DFT results

formula	symmetry	functional	lattice parameter a [Å]	b [Å]	c [Å]	ρ [g/cm3]	average nearest-neighbor distance [Å]	minimum interatomic distance [Å]
Pt2InAs	Pmn21, No. 31	DFT (LDA)	3.696	6.235	6.060	13.79	2.558	2.505